Co₂CuW (I4/mmm), in the WRh₂Cu lattice | PBEsol+SOC | net magnetization: 0.0 μB/atom